elementary step CH3CH2OH* → CH3CH2O* + H* over Ru(0001) in the presence of 1.3 adsorbed PhEt molecules per nm², 1.59 nm² cell, PhEt: ethylbenzene by rev-vdW-DF2 (remark: not checked against measurements) => surface reaction energy ΔE, each adsorbate in its own cell -0.67 eV
reaction Mo(PhEt)* + O* → Mo* + cyclo[C(CH2CH3)(O)CHCHCHCHCH]* on Mo(110), PhEt: ethylbenzene by RPBE//rev-vdW-DF2 (remark: this method puts whole depositions too far uphill) => surface reaction energy ΔE, each adsorbate in its own cell 1.74 eV